Computed values

| Formula | Symmetry | System | Theory | Remark | Result | experiment |
|---|---|---|---|---|---|---|
| ZnGe2Se | No. 160 | - | r2SCAN | - | mean atomic volume 23.0 Å³ per atom | - |
| ZrNiGe half-Heusler | - | (111) face, treated as non-magnetic | r2SCAN | - | surface energy 2.08 J/m2 | - |
| Zr2H3Se | No. 194 | - | r2SCAN | - | net magnetic moment μ 0.00 μ_B/atom | - |
| Tb2MgCu6Al9 | No. 191 | - | PBEsol | - | E_f -0.39 eV atom⁻¹ | - |
| Ta2ReRh | No. 225 | - | LDA | - | density ρ 17.41 g/cc; decomposition energy ΔE_d (compound minus competing phases) 150 meV per atom; N(E_F) 1.06 per eV per atom | - |
| CaAlO(BO3) | No. 37 | - | HSE06 | - | calculated smallest direct band-gap energy E_g,dir 6.59 eV | - |
| VRuRh5Ir | No. 71 | - | r2SCAN | - | largest local moment 0.73 Bohr magnetons; saturation magnetization 0.08 T; absolute value of the spin polarization at E_F 2 %; energy by which FM order is favored over the best competing order 8 meV per magnetic atom | - |
| Be2GeSiN4 | No. 115 | temperature: 300 | r2SCAN | - | lattice contribution to the thermal conductivity at 300 K, maximized over direction (Boltzmann equation, r2SCAN functional) 180.76 W/m-K; κ_L (avg., isotopically pure, 300 K, r2SCAN-BTE) 171.24 W/m-K; four-phonon (4ph) share of scattering among the phonons responsible for heat transport at 300 K from the Peierls–Boltzmann equation in r2SCAN 2.0 %; r2SCAN BTE mean free path Λ_50 at 50% thermal conductivity accumulation at 300 K 103.0 nm; BTE-calculated LTC along the a axis at 300 K using r2SCAN 180.76 W/m-K; lattice thermal cond. κ_latt ∥ b (T = 300 K, r2SCAN, Boltzmann eq.) 180.76 W/m-K | - |
| AcP | No. 225 | - | r2SCAN+rVV10 | - | mean atomic volume 31.1 Å³ per atom | - |
| HfTiN2 | No. 166 | - | r2SCAN | - | E_f -1.89 eV atom⁻¹ | - |
| chalcopyrite BeSnP2 | - | carriers: electrons | PBEsol, with HSE06's band energies | - | electron mobility along the highest-mobility axis (full matrix elements) 440 cm²/(V s); μ_n in the basal plane of a hexagonal, trigonal or tetragonal structure 440 cm²/(V s); electron mobility along the c axis of a tetragonal, trigonal or hexagonal crystal 56 cm²/(V s); weighted electron mobility μ(m*_DOS/m_e)^(3/2) 260 cm²/(V s); momentum relaxation time τ_m of electrons 61 fs; n-type Seebeck coefficient magnitude predicted by that model for 10¹⁸ carriers/cm³ 410 uV/K | - |
| PbNd3Sn3TaO14 | No. 152 | - | r2SCAN | - | mean atomic volume 13.7 Å³ per atom | - |
| CaYHf2N4 | Imma | - | r2SCAN | - | ΔR between polarizations at 633 nm 2 points; ⟨ε_2^inter⟩ (λ = 800–2500 nm) 0.8; mean absorption cross section per unit volume of a small sphere in water at wavelengths from 700 to 1350 nm 35.5 μm² per μm³; mean absorption cross section per unit volume of a small sphere in water at wavelengths from 400 to 700 nm 4.3 μm² per μm³ | - |
| MgAs2 | No. 98 | - | TASK | - | calculated bandgap 1.76 eV | - |
| β-B2O3 | No. 36 | - | r2SCAN | without LO-TO splitting | maximum zone-center phonon frequency (no LO-TO splitting) 1256 cm-1 | - |
| stibiocolumbite (NbSbO4) | - | - | HSE06 | - | calculated bandgap 3.73 eV | band gap 3.12 eV (powder) |